Simulation summary

With PET-MAD-S 1.6 (machine-learned potential), we obtain for trigonal SnSi5C6 (No. 156) (+1.5% isotropic strain within the (10-10) plane) an energy relative to the unstrained cell of 7.368 meV/atom and a mean in-plane stress, positive in tension of 6.833 GPa. With MACE-MPA-0 (machine-learned potential), we obtain for SnSi7 (P-43m) (-0.5% biaxial strain in the (001) plane) an energy relative to the unstrained cell of 0.422 meV/atom and a mean in-plane stress, positive in tension of -0.607 GPa. With PET-OMat-S (machine-learned potential), we obtain for a 2D sheet of In3GaTe4 (+4.5% in-plane biaxial strain) an energy relative to the unstrained cell of 25.71 meV/atom and a mean in-plane stress, positive in tension of 2.015 N/m. With PBEsol, we obtain for a 2D sheet of PbSnNF (+1.2% in-plane biaxial strain) an energy relative to the unstrained cell of 1.200 meV/atom and a mean in-plane stress, positive in tension of 0.631 N/m. With PBEsol, we obtain for trigonal B2NP (No. 156) (uniaxial strain ε = +1% along [0001]) an energy relative to the unstrained cell of 1.712 meV/atom and a uniaxial stress, positive in tension of 6.305 GPa. With PBE, we obtain for tetragonal HgZn2Sn3P6 (No. 115) (+1% isotropic strain within the (110) plane) an energy relative to the unstrained cell of 1.190 meV/atom and a mean in-plane stress, positive in tension of 0.870 GPa. With PBEsol, we obtain for monoclinic CdHg5S6 (No. 6) (-0.75% isotropic strain within the (001) plane) (remark: doubtful: it includes the strain energy of another functional's geometry) an energy relative to the unstrained cell of -2.094 meV/atom. Calculations on orthorhombic HfZrPdPtSi2 (No. 26) ((010) plane strained biaxially by +1.6%, remaining dimensions unchanged) with PBEsol yield an energy relative to the unstrained cell of 10.57 meV/atom and a mean in-plane stress, positive in tension of 6.449 GPa. Calculations on rhombohedral Al2PAs (No. 160) (sheared by +1.2% between the [0001] and [1-100] axes) with BLYP yield an energy relative to the unstrained cell of 0.412 meV/atom and a shear stress of 0.478 GPa. With MACE-MPA-0 (machine-learned potential), we obtain for Ta2O5 (Pbam) (+2.4% biaxial strain in the (010) plane, other dimensions held) (remark: doubtful: it relaxed to a cell whose proportions differ from the given one's by over 8%) an energy relative to the unstrained cell of 5.245 meV/atom and a mean in-plane stress, positive in tension of 1.863 GPa. Calculations on a 2D sheet of ZnSnBr6 (+4% in-plane biaxial strain) with PBEsol yield an energy relative to the unstrained cell of 12.83 meV/atom and a mean in-plane stress, positive in tension of 1.087 N/m. Calculations on rhombohedral Sc3InN4 (No. 166) (uniaxial strain ε = -4.5% along [0001]) with PET-MAD-S 1.6 (machine-learned potential) yield an energy relative to the unstrained cell of 27.33 meV/atom and a uniaxial stress, positive in tension of -16.71 GPa.